Calculations on SbB3S6 [P-1] with HSE06 yield a theoretical Eg (direct) of 3.25 eV and a theoretical band gap in the presence of spin-orbit coupling of 3.19 eV. With r2SCAN, we obtain for Lu3Y3Ni2 [Pmc2_1] a maximum local moment m_max of 0.08 Bohr magnetons, a volume magnetization μ0M of 0.07 T and a Fermi-level spin polarization magnitude of 17 %. Calculations on GaAlS2 [R3m] with r2SCAN+rVV10 yield a V/N of 21.6 A^3/atom. Calculations on the (31-1) surface of LaBO3 [C2/c] with r2SCAN yield a surface energy per unit area of 0.73 J/m2. With r2SCAN, we obtain for YHfOs4 [P63mc] (no spin) a ΔEf of -0.35 eV atom⁻¹. Calculations on the (111) surface of In2SbTe [P4/mmm] with r2SCAN+rVV10 yield a work function Φ of 4.51 eV. Calculations on the (10-1) surface of HgIn2Te2 [P2_1/m] with r2SCAN+rVV10 (remark: perhaps lowered by a distortion) yield a surface energy per unit area of 0.37 J/m2. Calculations on Ba5Ta2O9I2 [P6_3/mmc] with r2SCAN yield a shear modulus of 21 GPa and a modulus of elasticity in tension of 54 GPa.